Calculated properties

According to r²SCAN with HSE06's shift, non-crystalline germanium-antimony-tellurium (35 at.% Ge, 32 at.% Sb and 33 at.% Te) (remark: a learned potential made the glass; this method failed a lab check: Tauc gap, between like materials) has a calculated Tauc gap of 0.235 eV.
According to r²SCAN+U with HSE06's shift, non-crystalline Si19.2Al13.4La3.6O63.8 (remark: a learned potential made the glass) has a calculated Tauc gap of 6.532 eV and a refractive index at 633 nm of 1.602.
According to r²SCAN with HSE06's shift, non-crystalline germanium-tellurium-selenium (47 at.% Ge, 25 at.% Te and 28 at.% Se) (remark: a learned potential made the glass; this method failed a lab check: Tauc gap, between like materials) has a calculated Tauc gap of 0.676 eV.
At the r²SCAN with HSE06's shift level, non-crystalline gallium-antimony-selenium (24 at.% Ga, 12 at.% Sb and 64 at.% Se) shows a calculated Tauc gap of 1.644 eV and a refractive index at 1550 nm of 2.765.